First-principles data

Si(100)-(2×1)-H phase with all dimers doubly occupied as H–Si–Si–H, band of the Ru-C stretch of CH bonded to two C and Ru (the higher in wavenumber of 2 such; one mode per cell) at the reacting site after the step Si-H* + RuCp2 → Si-Ru(C5H5)* + CpH, 1.2 nm² cell | r2SCAN+rVV10 (remark: the product may have lower forms) | mean bond length ⟨r⟩ of the stretching bonds 2.167 Å | Cartesian harmonic force constant k coupling the two atoms along their bond 6.9 eV/Å² | weight of the assigned motion in the band 64 %
α-cristobalite SiO2(101) with 4.9 OCH3 per nm², band of the Si-O stretch of O bonded to C and Si (mixed with the motion of the slab's own bonds; O-C stretch of CH3 bonded to O; 8 modes per cell), 1.6 nm² cell | rev-vdW-DF2 | mean bond length ⟨r⟩ of the stretching bonds 1.632 Å
β-Si<sub>3</sub>N<sub>4</sub>(0001) with NH<sub>2</sub> and NH coverages of 6.0 and 6.0 nm⁻², band of the Si-N stretch of NH2 bonded to Mo and Si (mixed with the motion of the slab's own bonds; one mode per cell) at the reacting site after the step Mo(CO)6 → Mo(CO)5* + CO, 1.5 nm² cell | r2SCAN+rVV10 (remark: the product may have lower forms) | mean bond length ⟨r⟩ of the stretching bonds 1.772 Å | Cartesian harmonic force constant k coupling the two atoms along their bond 14.8 eV/Å² | weight of the assigned motion in the band 61 %
adsorbate-free (0001) surface of the α polymorph of Al<sub>2</sub>O<sub>3</sub>, band of the antisymmetric N-C stretch of CH3 bonded to N (mixed with the skeletal bend at Al bonded to N and three O; one mode per cell) at the reacting site after the step SiMe3(NMe2) → SiMe3* + NMe2*, 1.4 nm² cell | rev-vdW-DF2 (remark: the product may have lower forms) | mean bond length ⟨r⟩ of the stretching bonds 1.449 Å
hydroxylated (001)-oriented monoclinic HfO<sub>2</sub> surface with 7.6 × 10¹⁴ bridging OH/cm², band of the O-H stretch of OH bonded to two Hf (one mode per cell) at the reacting site after the step O-H* + HfCl4 → O-HfCl3* + HCl, 1.1 nm² cell | DFT (PBEsol) (remark: the product may have lower forms) | mean bond length ⟨r⟩ of the stretching bonds 0.970 Å
AlN(10-10), with one F on each top Al and one H on each top N, band of the Al-F stretch of F bonded to Al (one mode per cell), 0.9 nm² cell | r2SCAN+rVV10 | mean bond length ⟨r⟩ of the stretching bonds 1.664 Å | Cartesian harmonic force constant k coupling the two atoms along their bond 24.8 eV/Å² | weight of the assigned motion in the band 80 %